Calculated properties

| Crystal | Case | Theory | Remark | Result |
|---|---|---|---|---|
| gas-phase DEA reaction CoClBr + e⁻ → CoCl + Br⁻ | - | B2GP-PLYP-D3(BJ)//ωB97X-D3(BJ) | not checked against measurements; spin-contaminated; an electronic state is unsure | thermochemical threshold at 0 K 0.80 eV |
| free-standing (101) slab of polar orthorhombic (Pca21) HfO2 with 8 cation layers | c is the polar axis, O adatoms bound as peroxide, 3 per 36 Å² on each surface | r2SCAN on r2SCAN+rVV10 geometries | not checked against measurements; includes the effect of the field from its faces' net charge; it may have no barrier to the lower form; only metastable | slab energy in excess of the bulk crystal and free O2 at 0 K, divided by the total area of both surfaces 2.530 J/m²; ΔE vs. bulk m-phase (P21/c) and free O2 at 0 K 780.0 meV per cation; chemisorption energy per O from O2 as a peroxo species on the bare film (negative when favoured) 0.327 eV |